Sn₄PbS₅(100) surface (I4), 9.1 Å film; r²SCAN; ionization potential (IP): 4.79 eV
AgHS(110) surface (Ama2), 4.3 Å film; HSE06; ionization potential (IP): 6.15 eV
NiSiSe, (100) slab, about 8 Å thick; HSE06; ionization potential (IP): 4.92 eV
ZrLi₂O₃(010) surface (Cmmm), 4.7 Å film; r²SCAN; ionization potential (IP): 6.06 eV
PtSrO₃(110) surface (Cmcm), 6.1 Å film; HISS+SOC; ionization potential (IP): 6.04 eV
Cd5SSeTe3 (Cm), (010) surface, 6.7 Å film; r²SCAN; ionization potential (IP): 5.70 eV
Cu₂BeBr₄(100) surface (I4̄2m), 8.4 Å film; r²SCAN; ionization potential (IP): 5.81 eV
ZrRb₂Cl₄Br₂(010) surface (C2/m), 3.6 Å film; r²SCAN; ionization potential (IP): 7.14 eV
ordered K₀.₅Li₀.₅Br(010) surface (Cmcm), 7.2 Å film; r²SCAN; ionization potential (IP): 6.86 eV
Sn₂CaTe₃, (001) slab, about 13 Å thick ({110} on the underlying cubic axes), with S for the outermost Te; GGA-PBEsol; ionization potential (IP): 5.02 eV
AgAlO2, (100) film, about 11 Å thick; HSE06; ionization potential (IP): 6.19 eV
Ga₂CuAsSe₂(010) surface (Cmc2₁), 6.8 Å film; SOGGA; ionization potential (IP): 5.00 eV
YSeF(101̄0) surface (P6₃/mmc), 7.0 Å film; vdW-DF-cx; ionization potential (IP): 6.47 eV
Hg2SeTe (P-4m2), (100) surface, 15.7 Å film; r²SCAN; ionization potential (IP): 5.16 eV
HgK₂Cs₂Sb₂(112̄0) surface (R3̄m), 9.1 Å film; TM; ionization potential (IP): 2.79 eV
Mn₂As₂O₇(110) surface (C2/m), 15.7 Å film; r²SCAN (remark: not the ground state); ionization potential (IP): 5.56 eV
K2CdGeSe4, (100) film, about 8 Å thick (on the ordered crystal's own axes), with S for the outermost Se; HISS+SOC; ionization potential (IP): 6.59 eV
Ga₅InTe₄S₂ (Cm), freestanding sheet, 1 layer; rVV10 (remark: doubtful); ionization potential (IP): 5.50 eV
ordered MgS₀.₈Se₀.₂(100) surface (I4/mmm), 5.6 Å film; rSCAN; ionization potential (IP): 4.24 eV
low-temperature orthorhombic NaCN (Pmmn), (001) surface, 9.7 Å film; HSE06; ionization potential (IP): 8.12 eV
Al₂BAs₃(010) surface (Imm2), 22.8 Å film; HSE12; ionization potential (IP): 5.21 eV
Al5P2Sb3 (Imm2), (100) surface, 6.2 Å film; sX-LDA; ionization potential (IP): 5.45 eV
Tl4ZrSe4 (C2/m), sheet, 2 layers; rev-vdW-DF2; ionization potential (IP): 4.57 eV
wurtzite CdO(112̄0) surface, 5.4 Å film; GGA-PBEsol; ionization potential (IP): 5.85 eV